First-principles data

Ra2TiSnO6 (Fm-3m) / hybrid DFT (HSE06) / energy of formation: -2.62 eV/atom
MgNiO2 (P4/nmm) / r²SCAN+U / density: 5.18 g/cm³ / energy above competing phases: 12 meV/atom
VRuIr6 (P4332) / DFT (r2SCAN) / density: 19.41 g/cm³ / energy above competing phases: 103 meV/atom / cohesive energy: 6.91 eV/atom / states at Fermi level: 0.80 per eV per atom
Sb5Te11 (R-3m), element: Te / r²SCAN, initial state alone / mean initial-state estimate of the Te 3d5/2 binding energy: 572.24 eV / range of the initial-state estimates of Te 3d5/2 over the sites: 1.89 eV
NdAlB2O6 (R-3) / hybrid DFT (HSE06) (remark: 4f levels left out) / calculated band gap: 6.94 eV
GeOF2 (C2/c) / hybrid DFT (HSE06) / calculated band gap: 4.56 eV
ZrOS (P213) / hybrid DFT (HSE06) / energy of formation: -2.70 eV/atom
NaLiC12 (sodium lithium carbide) (P-6m2) / DFT (r2SCAN) / volume: 9.3 Å³/atom